amorphous indium gallium zinc oxide with an atomic ratio of In:Ga:Zn = 1:2:1, Zn atom (bonded to 3 O and 1 H; to 4 O without the defect; 1.73 Å from the defect) at an O vacancy holding one H (charge -1; as H on metal; the missing O was bonded to 1 In and 2 Zn; nearest metals Zn at 1.7 Å, Zn at 1.9 Å, In at 2.3 Å, Ga at 3.3 Å and Ga at 3.7 Å) / r2SCAN meta-GGA (remark: such values missed their lab check; a learned potential made the glass; metals trap two of the electrons, and in HSE06 such forms are almost never as stable as charge +1) / ⁶⁷Zn NMR quadrupolar coupling parameter C_Q 17.6 MHz / asymmetry η_Q of the quadrupole coupling tensor 0.56
amorphous In-Zn-O with In:Zn = 1:2, Zn atom (bonded to 4 O; 2.49 Å from the defect) at an O vacancy (charge +2; the missing O was bonded to 4 Zn; nearest metals Zn at 2.0 Å, Zn at 2.1 Å, Zn at 2.3 Å, Zn at 2.5 Å and Zn at 3.5 Å) / LAK on r2SCAN geometries (remark: such values missed their lab check; a learned potential made the glass; includes a lasting rearrangement of the glass; the sign means little, as η is near 1) / ⁶⁷Zn NMR quadrupolar coupling parameter C_Q -21.4 MHz
amorphous Ga-Zn-O with Ga:Zn = 1:1, Zn atom (bonded to 4 O and 1 H; to 4 O without the defect; 1.82 Å from the defect) at interstitial H (charge -1; as H on metal; nearest metals Zn at 1.7 Å, Zn at 1.8 Å, Ga at 3.0 Å, Ga at 3.1 Å and Ga at 3.1 Å) / r2SCAN meta-GGA (remark: such values missed their lab check; a learned potential made the glass; usually not the lowest form at this charge; the sign means little, as η is near 1) / ⁶⁷Zn NMR quadrupolar coupling parameter C_Q 23.1 MHz / asymmetry η_Q of the quadrupole coupling tensor 0.93
amorphous In-Zn oxide (In:Zn = 1:5), Zn atom (bonded to 3 O and 1 H; to 3 O without the defect; 1.70 Å from the defect) at an O vacancy with one H 2.2 Å away (charge -1; as H on metal; the missing O was bonded to 4 Zn; the metals nearest to the vacant site are Zn at 1.6 Å, Zn at 1.6 Å, Zn at 1.9 Å, Zn at 2.3 Å and Zn at 3.4 Å) / r2SCAN meta-GGA (remark: such values missed their lab check; a learned potential made the glass; it may ionize in a larger cell; metals trap two of the electrons, and in HSE06 such forms are almost never as stable as charge +1) / ⁶⁷Zn NMR quadrupolar coupling parameter C_Q 33.5 MHz / asymmetry η_Q of the quadrupole coupling tensor 0.36
amorphous indium gallium zinc oxide with an atomic ratio of In:Ga:Zn = 1:3:6, Zn atom (bonded to 4 O at 1.92 to 2.11 Å) (the higher in coupling of 2 such), no defects, quench #7 / HSE06 on r2SCAN geometries (remark: such values missed their lab check; a learned potential made the glass) / ⁶⁷Zn NMR quadrupolar coupling parameter C_Q 29.1 MHz
amorphous In-Zn-O with In:Zn = 2:1, Zn atom (neighbours O at 1.96, 1.97, 2.01 and 2.02 Å; nearest metal Zn at 2.75 Å; 2.35 Å from the defect) at interstitial H (charge +1; as a hydroxyl; nearest metals Zn at 2.3 Å, In at 2.6 Å, In at 2.7 Å, In at 2.7 Å and In at 2.8 Å) / r2SCAN meta-GGA (remark: such values missed their lab check; a learned potential made the glass; the structure isn't a minimum in HSE06) / ⁶⁷Zn NMR quadrupolar coupling parameter C_Q -15.2 MHz / asymmetry η_Q of the quadrupole coupling tensor 0.15
amorphous In-Zn-O with In:Zn = 1:3, Zn atom (bonded to 5 O; to 4 O without the defect; 3.97 Å from the defect) at an O vacancy (charge 0; the missing O was bonded to 1 In and 3 Zn; nearest metals In at 1.7 Å, Zn at 1.8 Å, Zn at 2.1 Å, Zn at 2.5 Å and In at 3.3 Å) / LAK on r2SCAN geometries (remark: such values missed their lab check; a learned potential made the glass; it may ionize in a larger cell; the sign means little, as η is near 1) / ⁶⁷Zn NMR quadrupolar coupling parameter C_Q 19.0 MHz
amorphous indium gallium zinc oxide with an atomic ratio of In:Ga:Zn = 5:1:3, Zn atom (bonded to 4 O; 3.88 Å from the defect) at interstitial H (charge -1; as a hydroxyl; nearest metals Zn at 2.3 Å, In at 2.6 Å, Ga at 2.8 Å, In at 2.9 Å and Zn at 3.0 Å) / LAK on r2SCAN geometries (remark: such values missed their lab check; a learned potential made the glass; it may ionize in a larger cell; metals trap two of the electrons, and in HSE06 such forms are almost never as stable as charge +1; the sign means little, as η is near 1) / ⁶⁷Zn NMR quadrupolar coupling parameter C_Q -21.5 MHz
amorphous indium gallium zinc oxide with an atomic ratio of In:Ga:Zn = 1:1:2, Zn atom (bonded to 4 O at 1.94 to 1.98 Å), no defects, quench #7 / r2SCAN meta-GGA (remark: such values missed their lab check; a learned potential made the glass) / ⁶⁷Zn NMR quadrupolar coupling parameter C_Q 7.0 MHz / asymmetry η_Q of the quadrupole coupling tensor 0.42
amorphous indium gallium zinc oxide with an atomic ratio of In:Ga:Zn = 2:1:3, Zn atom (bonded to 4 O at 1.85 to 2.35 Å), no defects, quench #7 / HSE06 on r2SCAN geometries (remark: such values missed their lab check; a learned potential made the glass) / ⁶⁷Zn NMR quadrupolar coupling parameter C_Q 50.2 MHz
amorphous In-Ga-Zn oxide (In:Ga:Zn = 5:1:6), Zn atom (bonded to 4 O; 2.80 Å from the defect) at an O vacancy holding two H (charge 0; as two H on metals; the missing O was bonded to 1 In and 2 Zn; nearest metals Zn at 1.9 Å, In at 2.1 Å, Zn at 2.1 Å, Zn at 2.8 Å and Zn at 3.0 Å) / r2SCAN meta-GGA (remark: such values missed their lab check; a learned potential made the glass; includes a lasting rearrangement of the glass) / ⁶⁷Zn NMR quadrupolar coupling parameter C_Q 26.5 MHz / asymmetry η_Q of the quadrupole coupling tensor 0.26
amorphous Ga-Zn-O with Ga:Zn = 1:5, Zn atom (bonded to 4 O at 1.93 to 2.05 Å), no defects, quench #4 / HSE06 on r2SCAN geometries (remark: such values missed their lab check; a learned potential made the glass) / ⁶⁷Zn NMR quadrupolar coupling parameter C_Q 16.4 MHz
amorphous In-Ga-Zn oxide (In:Ga:Zn = 1:3:2), Zn atom (bonded to 4 O; 2.44 Å from the defect) at interstitial H (charge +1; as a hydroxyl; nearest metals Zn at 2.2 Å, Zn at 2.4 Å, In at 2.6 Å, Zn at 2.6 Å and Ga at 2.9 Å) / LAK on r2SCAN geometries (remark: such values missed their lab check; a learned potential made the glass) / ⁶⁷Zn NMR quadrupolar coupling parameter C_Q 13.8 MHz
amorphous indium gallium zinc oxide with an atomic ratio of In:Ga:Zn = 2:1:2, Zn atom (bonded to 4 O; 3.62 Å from the defect) at two interstitial H from a split H2 (charge 0; as one H on metal and a hydroxyl; the metals nearest to either H are Zn at 1.6 Å, In at 2.7 Å, In at 2.8 Å, Zn at 2.8 Å and In at 3.1 Å) / LAK on r2SCAN geometries (remark: such values missed their lab check; a learned potential made the glass) / ⁶⁷Zn NMR quadrupolar coupling parameter C_Q -20.3 MHz
amorphous Ga-Zn-O with Ga:Zn = 2:1, Zn atom (bonded to 3 O and 1 H; to 4 O without the defect; 1.75 Å from the defect) at an O vacancy holding one H (charge -1; as H on metal; the missing O was bonded to 2 Ga and 1 Zn; nearest metals Ga at 1.6 Å, Zn at 1.8 Å, Ga at 3.1 Å, Zn at 3.4 Å and Ga at 3.5 Å) / HSE06 on r2SCAN geometries (remark: such values missed their lab check; a learned potential made the glass; metals trap two of the electrons) / ⁶⁷Zn NMR quadrupolar coupling parameter C_Q 13.2 MHz
amorphous In-Zn-O with In:Zn = 1:1, Zn atom (neighbours O at 1.89, 2.00, 2.00 and 2.03 Å; nearest metal In at 3.01 Å; 2.49 Å from the defect) at interstitial H (charge +1; as a hydroxyl; nearest metals Zn at 2.5 Å, Zn at 2.5 Å, In at 2.7 Å, In at 3.0 Å and In at 3.0 Å) / LAK on r2SCAN geometries (remark: such values missed their lab check; a learned potential made the glass) / ⁶⁷Zn NMR quadrupolar coupling parameter C_Q -21.7 MHz / asymmetry η_Q of the quadrupole coupling tensor 0.34
amorphous Ga-Zn-O with Ga:Zn = 5:1, Zn atom (bonded to 4 O; 2.94 Å from the defect) at an O vacancy holding two H (charge 0; as two H on metals; the missing O was bonded to 3 Ga; nearest metals Ga at 1.7 Å, Ga at 1.9 Å, Ga at 2.0 Å, Ga at 3.2 Å and Zn at 3.2 Å) / r2SCAN meta-GGA (remark: such values missed their lab check; a learned potential made the glass; includes a lasting rearrangement of the glass) / ⁶⁷Zn NMR quadrupolar coupling parameter C_Q -13.3 MHz / asymmetry η_Q of the quadrupole coupling tensor 0.68
amorphous indium gallium zinc oxide with an atomic ratio of In:Ga:Zn = 4:1:1, Zn atom (bonded to 3 O; to 4 O without the defect; 2.52 Å from the defect) at an O vacancy holding one H (charge +1; as H on metal; the missing O was bonded to 3 In and 1 Zn; nearest metals In at 2.2 Å, In at 2.3 Å, Zn at 2.5 Å, In at 2.6 Å and Ga at 3.3 Å) / r2SCAN meta-GGA (remark: such values missed their lab check; a learned potential made the glass) / ⁶⁷Zn NMR quadrupolar coupling parameter C_Q 54.7 MHz / asymmetry η_Q of the quadrupole coupling tensor 0.25
low-density a-InGaZnO4 model with ρ = 5.53 g·cm⁻³, Zn atom (bonded to 4 O; to 5 O without the defect; 3.52 Å from the defect) at two interstitial H from a split H2 (charge 0; as one H on metal and a hydroxyl; the metals nearest to either H are Zn at 1.7 Å, Zn at 1.7 Å, Zn at 2.3 Å, Ga at 2.4 Å and Ga at 2.6 Å) / HSE06 on r2SCAN geometries (remark: such values missed their lab check; a learned potential made the glass) / ⁶⁷Zn NMR quadrupolar coupling parameter C_Q -23.4 MHz
amorphous indium gallium zinc oxide with an atomic ratio of In:Ga:Zn = 2:1:1, Zn atom (bonded to 5 O; to 4 O without the defect; 3.49 Å from the defect) at an O vacancy (charge 0; the missing O was bonded to 1 In and 2 Ga; nearest metals Ga at 1.1 Å, Ga at 1.7 Å, In at 2.6 Å, In at 3.0 Å and Zn at 3.3 Å) / HSE06 on r2SCAN geometries (remark: such values missed their lab check; a learned potential made the glass) / ⁶⁷Zn NMR quadrupolar coupling parameter C_Q -32.1 MHz
amorphous Ga-Zn-O with Ga:Zn = 1:2, Zn atom (bonded to 4 O at 1.92 to 2.02 Å), no defects, quench #6 / HSE06 on r2SCAN geometries (remark: such values missed their lab check; a learned potential made the glass) / ⁶⁷Zn NMR quadrupolar coupling parameter C_Q 18.1 MHz
amorphous indium gallium zinc oxide with an atomic ratio of In:Ga:Zn = 3:1:1, Zn atom (neighbours O at 1.93, 2.02 and 2.06 Å; H at 1.63 Å; nearest metal Zn at 3.20 Å; 1.63 Å from the defect) at an O vacancy holding one H (charge -1; as H on metal; the missing O was bonded to 2 In and 2 Zn; nearest metals Zn at 1.7 Å, In at 1.9 Å, Zn at 2.2 Å, In at 2.4 Å and Zn at 3.3 Å) / r2SCAN meta-GGA (remark: such values missed their lab check; a learned potential made the glass; it may ionize in a larger cell; metals trap two of the electrons, and in HSE06 such forms are almost never as stable as charge +1) / ⁶⁷Zn NMR quadrupolar coupling parameter C_Q -19.9 MHz / asymmetry η_Q of the quadrupole coupling tensor 0.38
amorphous indium gallium zinc oxide with an atomic ratio of In:Ga:Zn = 1:1:4, Zn atom (bonded to 4 O; to 5 O without the defect; 2.52 Å from the defect) at interstitial H (charge -1; as a hydroxyl; nearest metals Zn at 2.5 Å, Zn at 2.5 Å, In at 2.7 Å, Zn at 2.7 Å and Zn at 2.8 Å) / HSE06 on r2SCAN geometries (remark: such values missed their lab check; a learned potential made the glass; metals trap two of the electrons, and in HSE06 such forms are almost never as stable as charge +1; includes a lasting rearrangement of the glass) / ⁶⁷Zn NMR quadrupolar coupling parameter C_Q -15.9 MHz
amorphous indium gallium zinc oxide with an atomic ratio of In:Ga:Zn = 1:4:1, Zn atom (with a share of the trapped electrons; neighbours O at 1.89, 1.96 and 2.49 Å; nearest metal Ga at 2.40 Å; 1.46 Å from the defect) at an O vacancy (charge 0; the missing O was bonded to 1 Ga and 2 Zn; nearest metals Zn at 1.5 Å, Ga at 1.7 Å, Zn at 1.9 Å, Ga at 3.2 Å and In at 3.6 Å) / HSE06 on r2SCAN geometries (remark: such values missed their lab check; a learned potential made the glass; includes a lasting rearrangement of the glass) / ⁶⁷Zn NMR quadrupolar coupling parameter C_Q 44.4 MHz / asymmetry η_Q of the quadrupole coupling tensor 0.33